Computed values

Si(111), with one H on each top Si atom, reaction Si-H* + Ta(NMe2)5 → Si-Ta(NMe2)4* + HNMe2 (ligand exchange on a hydrogen-ended surface), 1.15 nm² cell | r²SCAN+rVV10 (remark: its k-points omit Γ, so the gap may be too wide) | vacuum-aligned highest occupied eigenvalue of the initial slab -5.05 eV | position of the initial slab's lowest empty electronic state relative to E_vac -3.62 eV | highest occupied level of the slab relative to the vacuum level after the reaction and removal of any gaseous product -3.41 eV | post-reaction slab LUMO (vs. vacuum, any volatile product removed) -2.00 eV
SiO2(101) (α-cristobalite, 4.9 single silanols/nm²), reaction Zn-O-H* + TiCl4 → Zn-O-TiCl3* + HCl (next cycle's ligand exchange; following O-H* + ZnMe2 → O-ZnMe* + CH4 and then O-ZnMe* + H2O → O-Zn(OH)* + CH4; the grafted Zn is bonded to one O and one OH of the surface), 1.63 nm² cell | r²SCAN+rVV10 | vacuum-aligned highest occupied eigenvalue of the initial slab -7.45 eV | position of the initial slab's lowest empty electronic state relative to E_vac -1.85 eV